First-principles data

- Al2Pt [Fm-3m], fluorite-type structure, under a constant hydrostatic tension of 2 GPa, in tension along [100], other stresses relaxed, stress and strain counted from the hydrostatic state: r²SCAN (remark: past the first instability in r2SCAN) bond length d of the most stretched Al–Al pair at a tensile strain of 55% 4.594 Å, bond length d of the most stretched Al–Al pair at a tensile strain of 57.5% 4.668 Å, bond length d of the most stretched Al–Al pair at a tensile strain of 60% 4.742 Å